Formula	Symmetry	System	Theory	Remark	Apparent carrier concentration from the magnitude of the mean Hall coefficient at 295 K [×10²² cm⁻³]	Hall-effect mobility at 295 K per nm of carrier mean free path [cm²/(V s)]
yttrium cobalt germanide (YCoGe2)	Cmcm, #63	at the r2SCAN equilibrium geometry, lattice constants ordered c < a < b	PBEsol + Boltzmann transport with a constant mean free path	the same calculation in r2SCAN missed its lab check; so anisotropic that a polycrystal's value can lie far from the mean	3.57	1.30
hafnium tungsten silicide (HfWSi)	Pnma, #62	r²SCAN meta-GGA geometry, axes labelled c, a, b from longest to shortest	r2SCAN + spin-orbit coupling + Boltzmann transport with a constant mean free path	the same calculation in r2SCAN missed its lab check	9.96	0.239
LiLaSn2	Cmcm	r2SCAN structure, axes c < a < b	LAK + Boltzmann transport with a constant mean free path	the same calculation in r2SCAN missed its lab check; so anisotropic that a polycrystal's value can lie far from the mean	0.401	4.81
SrPtSi	P213	r2SCAN structure	r2SCAN + spin-orbit coupling + Boltzmann transport with a constant mean free path	the same calculation in r2SCAN missed its lab check	0.571	2.57